DFT results

We ran r²SCAN+rVV10 on AuKCsP (space group No. 11) and found that its avg. Bader charge (Cs) is 0.71 e, its avg. Bader charge (K) is 0.77 e, its avg. Bader charge (Au) is -0.49 e and its avg. Bader charge (P) is -0.98 e.
We ran r2SCAN on ZnAuCaSi2 (space group No. 119) and found that its avg. Bader charge (Ca) is 1.41 e, its avg. Bader charge (Au) is -1.08 e, its avg. Bader charge (Zn) is 0.22 e and its avg. Bader charge (Si) is -0.28 e.
We ran r²SCAN+U on Sr4Ca4Mn5Fe3O24 (space group P1) and found that its avg. Bader charge (Sr) is 1.62 e, its avg. Bader charge (Ca) is 1.62 e, its avg. Bader charge (Mn) is 2.01 e, its avg. Bader charge (Fe) is 1.97 e and its avg. Bader charge (O) is -1.20 e.
We ran r2SCAN on ThCeBa2O6 (space group No. 14) and found that its avg. Bader charge (Ba) is 1.57 e, its avg. Bader charge (Ce) is 2.33 e, its avg. Bader charge (Th) is 2.68 e and its avg. Bader charge (O) is -1.36 e.
We ran r2SCAN on MnSr6N5 (space group No. 193) and found that its avg. Bader charge (Sr) is 1.40 e, its avg. Bader charge (Mn) is 0.80 e and its avg. Bader charge (N) is -1.84 e.
We ran r²SCAN+U on W3CuY4Ba8O24 (space group No. 139) and found that its avg. Bader charge (Ba) is 1.58 e, its avg. Bader charge (Y) is 2.19 e, its avg. Bader charge (Cu) is 1.20 e, its avg. Bader charge (W) is 3.22 e and its avg. Bader charge (O) is -1.34 e.
When BeNi2Sc2 (space group No. 15) is calculated with r2SCAN, the avg. Bader charge (Sc) is 1.47 e, the avg. Bader charge (Ni) is -1.95 e and the avg. Bader charge (Be) is 0.95 e.
We ran r2SCAN on Sn2Pd6As (space group No. 189) and found that its avg. Bader charge (Pd) is -0.25 e, its avg. Bader charge (Sn) is 0.71 e and its avg. Bader charge (As) is 0.09 e.